{"formula": "isolated neutral Al–K diatomic system", "case": "for the lowest-energy unrestricted determinant found", "xc": "scalar-relativistic Hartree-Fock", "remark": "unlike r2SCAN's", "net number of unpaired spins (1 Å apart)": 0.00}
{"formula": "an isolated pair of neutral S and La atoms", "case": "lowest electronic state found, spin-unrestricted", "xc": "scalar-relativistic MP2", "remark": "unlike r2SCAN's", "net number of unpaired spins (1.1 Å apart)": 1}
{"formula": "isolated neutral Nb–Ir diatomic system", "case": "for the lowest-energy unrestricted determinant found", "xc": "scalar-relativistic ωB97M-V", "remark": "unlike r2SCAN's", "net number of unpaired spins (0.35 Å apart)": 2, "net number of unpaired spins (0.6 Å apart)": 2, "net number of unpaired spins (1.2 Å apart)": 2}
{"formula": "isolated neutral Ru–Hg diatomic system", "case": "for the lowest-energy unrestricted determinant found", "xc": "scalar-relativistic r²SCAN", "net number of unpaired spins (0.9 Å apart)": 2, "net number of unpaired spins (1 Å apart)": 2, "net number of unpaired spins (1.1 Å apart)": 2, "net number of unpaired spins (1.2 Å apart)": 2, "net number of unpaired spins (1.4 Å apart)": 2, "net number of unpaired spins (1.5 Å apart)": 2}